NaZrPO5 (C2/c) by DFT-PBEsol (remark: without LO-TO splitting) => highest optical phonon frequency at Γ 1069 cm⁻¹
Bi2ScAlO6 (R3, no. 146), +0.75% (0001) biaxial strain by DFT (r2SCAN) (remark: without LO-TO splitting) => highest optical phonon frequency at Γ 704 cm⁻¹
MgIn2SeS3 (P1, no. 1), +3.6% [100] uniaxial strain by DFT-PBEsol (remark: without LO-TO splitting) => highest optical phonon frequency at Γ 336 cm⁻¹
LuCuSi (P63mc, no. 186), +2% (0001) biaxial strain by hybrid DFT (HSE06) (remark: without LO-TO splitting) => highest optical phonon frequency at Γ 295 cm⁻¹
ordered Cs0.5K0.5Br (R-3m, no. 166) by DFT-PBEsol (remark: without LO-TO splitting) => highest optical phonon frequency at Γ 116 cm⁻¹
HfZrCo2Zn (Imm2, no. 44) by DFT-PBEsol (remark: without LO-TO splitting) => highest optical phonon frequency at Γ 264 cm⁻¹
CuYS2 (Pnma) by DFT-PBEsol (remark: without LO-TO splitting) => highest optical phonon frequency at Γ 374 cm⁻¹
SrCa5Se6 (C2/m, no. 12) by DFT (r2SCAN) (remark: without LO-TO splitting) => highest optical phonon frequency at Γ 245 cm⁻¹